First-principles data

r2SCAN run on ReZrSe4 [P-1, #2], neutral Zr on the Re site, 36-atom cell, chemical potentials of the pure elements (remark: doubtful: it includes the strain energy of another functional's geometry) finished: defect formation energy = -3.3 eV